With GGA-PBEsol, we obtain for the (11-20) ordered CuIn0.5Ga0.5O2 surface in P-3m1 (slab thickness = 7.8 Å) an EA of 4.35 eV.
Calculations on SnGe2O6 in C2 with LDA yield an average electron effective mass of 0.38 m_e.
Calculations on the (11-20) 2H-Si0.5Ge0.5 surface (H-terminated 7.8 Å slab) with GGA-PBEsol yield an ionisation energy of 4.76 eV.
Calculations on GeSi2 in P3m1 with GGA-PBE yield a lattice constant a of 3.936 Å, a c of 9.635 Å, a ρ of 3.309 g/cm^3, a mean distance to the closest neighbouring atom of 2.397 Å and a shortest distance between non-H atoms of 2.368 Å.